Simulation summary

Task: estimate the r²SCAN result for a (100) slab of MgSc<sub>2</sub>Pt<sub>2</sub> in P4/mbm, tetragonal (film thickness 7.5 Å).
Answer: calculated electronic band gap 0.0 eV

Q: What does HSE give for a (10-10) film of La3Pd6Zn2Al (about 10 Å thick (on the ordered crystal's own axes))?
A: The calculated electronic band gap is 0.0 eV.

Task: estimate the HSE result for a (001) slab of YRu<sub>4</sub>Sn<sub>6</sub> in I-42m, tetragonal (film thickness 14.7 Å).
Answer: calculated electronic band gap 0.0 eV

Task: estimate the r²SCAN result for Mg<sub>3</sub>Sc<sub>4</sub>Cu in P4/mmm, tetragonal.
Answer: calculated electronic band gap 0.0 eV

Task: estimate the r²SCAN result for a slab model of the (110) surface of YAg<sub>2</sub>In (approximately 10 Å thick, with Au on the outermost Ag sites).
Answer: calculated electronic band gap 0.0 eV

Task: estimate the HISS result for a (001) slab of lanthanum(III) selenide in P2<sub>1</sub>/m, monoclinic (film thickness 8.4 Å).
Answer: calculated electronic band gap 2.0 eV
As measured, bulk La2Se3 (I-43d) has a band gap of 2.3 eV.

Q: What does PBE0-1/3 give for Ba<sub>3</sub>AsPS<sub>8</sub> in P3m1, trigonal?
A: The calculated electronic band gap is 3.8 eV.

Q: What does r²SCAN give for SrAg<sub>2</sub>Zn in R3m, rhombohedral?
A: The calculated electronic band gap is 0.0 eV.

Q: What does HSE give for a (010) slab of Ru<sub>3</sub>GaAl<sub>2</sub> in Cmmm, orthorhombic (film thickness 6.3 Å)?
A: The calculated electronic band gap is 0.0 eV.

Task: estimate the HSE result for Zr<sub>3</sub>HfTi<sub>2</sub>Pd<sub>6</sub> in Cmmm, orthorhombic.
Answer: calculated electronic band gap 0.0 eV

Q: What does HSE give for Ba<sub>3</sub>SiS<sub>5</sub> in P-43m, cubic?
A: The calculated electronic band gap is 3.9 eV.

Task: estimate the DFT-LDA result for a (110) slab of ordered Mg<sub>0.5</sub>Zn<sub>0.5</sub>Zr<sub>2</sub> in P4/mmm, tetragonal (film thickness 6.6 Å).
Answer: calculated electronic band gap 0.0 eV

Q: What does HSE give for Y2Fe2Ga in P2/m?
A: The calculated electronic band gap is 0.0 eV.

Q: What does HSE03 give for a (010) slab of LaY<sub>2</sub>RhPd<sub>2</sub>Sn<sub>3</sub> in Amm2, orthorhombic (film thickness 12.9 Å)?
A: The calculated electronic band gap is 0.0 eV.

Task: estimate the HSE result for Nb<sub>4</sub>AuAlC<sub>2</sub> in P-6m2, hexagonal.
Answer: calculated electronic band gap 0.0 eV

Task: estimate the HSEsol result for a (110) slab of TiIn in Pmma, orthorhombic (film thickness 10.2 Å).
Answer: calculated electronic band gap 0.0 eV